Simulation summary

crystal	symmetry	functional	400–700 nm absorption cross section per volume of a sphere in water in the small-particle limit [μm²/μm³]	700–1350 nm absorption cross section per volume of a sphere in water in the small-particle limit [μm²/μm³]
B7RhY3	Cmcm	r2SCAN	13	6.5
Ag2CeGe2	I4/mmm	r2SCAN	16	6.1
Ag2Y6Zn	Immm	r2SCAN	23	5.7
AsPtSm	P6_3/mmc	r2SCAN	15	5.4
AgAuMg2	P4/mmm	r2SCAN	11	1.8
Y2Pd3Au3	R32	r2SCAN	16	7.4
HfSiV	Pnma	r2SCAN	13	5.0
ordered Hf0.5Zr0.5Pt3	P6_3/mmc	r2SCAN	7.2	2.3
ordered AuIn1.5Ga0.5	P-4m2	r2SCAN	8.8	4.0
CuFe4Zn4	I4/mmm	r2SCAN	20	5.4
MoPtRh	Imm2	r2SCAN	6.1	2.6
CrGeMnRu	F-43m	r2SCAN	8.7	3.8